DFT results

According to r2SCAN, Ti2YN3 (space group I4/mmm, no. 139) (pressurized to 4.5 GPa) has a change in volume of -1.954 %.
According to r2SCAN, TiCoAgCu (space group P4mm) (at 2 GPa) has a change in volume of -1.344 %.
At the r2SCAN level, ZnCoRhTa (space group I-4m2, no. 119) (pressurized to 10 GPa) shows a change in volume of -3.893 %.
At the r2SCAN level, ZnBaO2 (space group Cmcm, no. 63) (pressurized to 15 GPa) shows a change in volume of -10.89 %.
At the r2SCAN level, AlZnBO4 (space group I-4, no. 82) (pressurized to 4 GPa) shows a change in volume of -2.376 %.
At the r²SCAN+rVV10 level, CrCu2S4 (space group I-42m, no. 121) (pressurized to 8 GPa) shows a change in volume of -14.26 %.
According to r2SCAN, anatase HfO2 (pressurized to 12 GPa) has a change in volume of -5.376 %.
At the r2SCAN level, GeSi2 (space group P-3m1) (at 1.5 GPa) shows a change in volume of -1.615 %.
According to HSE06, CsGeSbI6 (space group P312, no. 149) (pressurized to 1 GPa) has a change in volume of -9.850 %.
At the r2SCAN level, ZnMg5O6 (space group P4/mmm, no. 123) (pressurized to 6 GPa) shows a change in volume of -3.169 %.
At the r²SCAN+D3(BJ) level, As4Se3 (space group R-3m, no. 166) (pressurized to 3 GPa) shows a change in volume of -6.862 %.
According to r2SCAN, SnSc2MgO6 (space group R3, no. 146) (pressurized to 8 GPa) has a change in volume of -4.212 %.
At the r2SCAN level, RbCdBiI6 (space group P312) (at 1.5 GPa) shows a change in volume of -10.51 %.
According to r²SCAN+D3(BJ), MoW3S3Se5 (space group P3m1, no. 156) (pressurized to 4.5 GPa) has a change in volume of -6.937 %.
According to r2SCAN, MgSc2Pd3 (space group P4/mmm) (at 10 GPa) has a change in volume of -7.273 %.
According to r2SCAN, CoSi2 (space group I4/mcm) (at 3 GPa) has a change in volume of -1.486 %.